DFT results

Ba₃SrZr₂Sn₂O₁₂ (I4mm)
functional: DFT-r2SCAN
remark: doubtful: the cell and its end members may not have kept one structure
ΔH_mix relative to Ba₂ZrSnO₆ (P4/mmm) and Sr₂ZrSnO₆ (P4/mmm): 0.852 meV/atom